Simulation summary

| crystal | system | functional | remark | core-level W 4f7/2 binding energy (from the Fermi level, calibrated to one measured line) [eV] | core-level W 4f7/2 binding-energy shift (relative to the substrate's own line) [eV] |
|---|---|---|---|---|---|
| adsorbate-free W(110) | surface W atom (bonded to H and 10 W, and to C of the adsorbate; level with the adsorbate-free surface's top heavy atom) beside the adsorbed product of the step Cu(acac)2 → Cu(acac)* + acac*, coverage 0.88 × 10¹⁴ cm⁻² | RPBE ΔSCF on r2SCAN+rVV10 geometries | its lab check passed, but had no case like this; the product may have lower forms | 31.17 | -0.22 |